Formula, Space group, Case, Theory, Remark, Result
"Si0.5Ge0.5(100), with OH on each dimer's Si and H on its Ge, on alternate sides of the row", -, "band of the bend of OH bonded to Si (mixed with the motion of the slab's own bonds; Si-O stretch of OH bonded to Si; 3 modes per cell), 1.2 nm² cell", rev-vdW-DF2, not checked against measurements; one random arrangement of the alloy, IR intensity per cell from the dynamic dipole normal to the surface 30 km/mol
electron-impact ion-pair formation from gas-phase Ga(OAc)2 yielding Ga(OAc)⁺ and OAc⁻, -, -, B2GP-PLYP-D3(BJ)//ωB97X-D3(BJ), not checked against measurements, 0 K thermochemical limit for the reaction 8.07 eV
the gas-phase ion-pair formation e⁻ + TaF4(NHMe) → TaF3(NHMe)⁺ + F⁻ + e⁻, -, -, B2GP-PLYP-D3(BJ)//ωB97X-D3(BJ), not checked against measurements, 0 K thermochemical limit for the reaction 9.38 eV
gaseous BiS, -, name: bismuth monosulfide, binary-encounter-Bethe (BEB) theory on Hartree-Fock orbitals with an ωB97M-V threshold, not checked against measurements, Maxwellian electron-impact ionization rate coefficient at T_e = 2 eV 8.1e-16 m³/s; Maxwellian electron-impact ionization rate coefficient at T_e = 3 eV 4.8e-15 m³/s; Maxwellian electron-impact ionization rate coefficient at T_e = 5 eV 2.3e-14 m³/s; Maxwellian electron-impact ionization rate coefficient at T_e = 10 eV 8.8e-14 m³/s
gaseous NH2, -, name: amino radical, binary-encounter-Bethe (BEB) theory on Hartree-Fock orbitals with an ωB97M-V threshold, not checked against measurements, Maxwellian electron-impact ionization rate coefficient at T_e = 2 eV 2.2e-17 m³/s; Maxwellian electron-impact ionization rate coefficient at T_e = 3 eV 2.6e-16 m³/s; Maxwellian electron-impact ionization rate coefficient at T_e = 5 eV 2.2e-15 m³/s; Maxwellian electron-impact ionization rate coefficient at T_e = 10 eV 1.4e-14 m³/s
clean Mo(110) surface, -, "surface Mo atom (bonded to 10 Mo, and to N of the adsorbate; 0.1 Å above the adsorbate-free surface's top heavy atom) beside the adsorbed product of the step NMe2* → MeN=CH2* + H* (earlier: NMe2 is adsorbed alone), coverage 0.89 per nm²", r2SCAN+rVV10, the product may have lower forms, minimum bond distance r_min(Mo–Mo) 2.65 angstrom; maximum Mo–Mo bond length 3.18 angstrom; length of the Mo-N bond to the adsorbed species 2.20 angstrom
gas-phase ion-pair formation e⁻ + GeMe3(OiPr) → GeMe2(OiPr)⁺ + CH3⁻ + e⁻, -, -, r2SCAN-D4//ωB97X-D3(BJ), not checked against measurements, 0 K thermochemical limit for the reaction 9.48 eV
LuAg2, I4/mmm, -, r2SCAN + Boltzmann transport with electron-phonon scattering, this method missed its lab check, "phonon-limited electrical resistivity along a at 295 K 7.60 μΩ·cm; ρ_ph along the c axis at 295 K 7.40 μΩ·cm; 295 K lattice-scattering resistivity ρ_ph (harmonic mean over the three principal axes) 7.53 μΩ·cm; electron mean free path at 295 K, ρλ/ρ_ph 21.3 nm"
clean Ru(0001) surface, -, "(1,3-cyclohexadiene)(p-cymene)ruthenium adsorbed on a full inhibitor layer of (dimethylamino)trimethylsilane (bound by SiMe3(NMe2) → SiC5H14N* + ½ H2; 1.9 per nm²), 1.57 nm² cell", optB88-vdW//r2SCAN+rVV10, not checked against measurements, ΔE_ads for the molecularly adsorbed state (negative = stable) -0.76 eV
Li2RhAl, F-43m, "(110) top surface, current along [1-10], single crystal with fully diffuse surfaces", r2SCAN + a Boltzmann size-effect model, not checked against measurements; its bulk resistivity comes from a calculation that missed its lab check, "film resistivity ρ at t = 5 nm, T = 295 K 12.8 μΩ·cm; film resistivity ρ at t = 10 nm, T = 295 K 10.3 μΩ·cm; film resistivity ρ at t = 20 nm, T = 295 K 8.88 μΩ·cm"
InGaZnO4, P2/m, "vanadium at the gallium position, with its cations ordered, net spin 0 μB at charge +2 and 1 μB at charge +1", r2SCAN, "such barriers missed their lab check, and real ones can be far lower", "classical barrier to hole trapping by the defect in charge state +1, from configuration-coordinate curves 0.01 eV"
CHCCH adspecies on the Si-terminated (011) surface of PtSi (cell axes b < a < c), -, -, optB88-vdW//rev-vdW-DF2, the same calculation in rev-vdW-DF2 missed its lab check, "E_f (vs. CH4(g), H2(g)) 3.78 eV"